Computed values

Crystal, Space group, Case, Functional, Remark, Substitution energy [eV]
PtN2, Pa-3, "Bi incorporated on the Pt sublattice (Bi_Pt), sublattice concentration 1/8", PET-OMat-S (machine-learned potential), -, 2.87
AgInSn2, P4/mmm, "Pb incorporated on the Ag sublattice (Pb_Ag), sublattice concentration 1/9", mBEEF, doubtful: it includes the strain energy of another functional's geometry, 0.35
Ta5GaSi2, Fmmm, "Cd incorporated on the Ga sublattice (Cd_Ga), sublattice concentration 1/4", DFT-PBEsol, -, 2.05
Y5AgZn2, Fmmm, "Ca incorporated on the Y sublattice (Ca_Y) (15-fold site), sublattice concentration 1/20", PET-MAD-S 1.6 (machine-learned potential), -, 0.18
chalcopyrite CuInTe2, -, "Si incorporated on the In sublattice (Si_In), sublattice concentration 1/8", PET-OMAD-S (machine-learned potential), -, 1.39
HfTiTa2Ge2, I4mm, "Nb substituting for Ta, 1 in 10", hybrid DFT (HSE06), -, -0.20
Al4NPAs2, Pmm2, "C substituting for N, 1 in 4", DFT (LDA), -, 3.18
NbV2, P63/mmc, "Hf substituting for V (6-fold site), 1 in 24", DFT (r2SCAN), -, 1.23
Cd5ZnSe5Te, Pmm2, "Sb substituting for Cd (site 5 of 5), 1 in 10", DFT (r2SCAN), -, 2.95
Ca4Al3Si, Pmm2, "As incorporated on the Si sublattice (As_Si), sublattice concentration 1/4", BEEF-vdW, -, -1.19
La7Rh3, P6_3mc, "Co incorporated on the Rh sublattice (Co_Rh), sublattice concentration 1/12", r2SCAN+rVV10, doubtful: it includes the strain energy of another functional's geometry, 1.81
Sc5Si3, P6_3/mcm, "Ca incorporated on the Sc sublattice (Ca_Sc) (8-fold site), sublattice concentration 1/30", DFT (r2SCAN), -, 1.23